formula	case	method	remark	isotropic hyperfine coupling constant a_iso for ¹¹⁵In [MHz]	anisotropic ¹¹⁵In hyperfine interaction constant b (A∥ = a + 2b) [MHz]
cubic In2O3	fluorine–fluorine complex (F_i–F_O), charge +1, spin 1/2, about C1 symmetry, nucleus: In with 6 O at 2.08 to 2.26 Å, 2.16 Å from the atom with the most spin	HSE06 hybrid DFT	the isotropic part lacks core polarization	-191	-5.64